Simulation summary

LiNiFeF6 (space group P321) was studied in PBE+U, where its energy of formation equals -2.7 eV per atom.
AgNi2Ti (space group Fm-3m) was studied in MACE-MPA-0 (machine-learned potential), where its volume equals 14 Å³ per atom.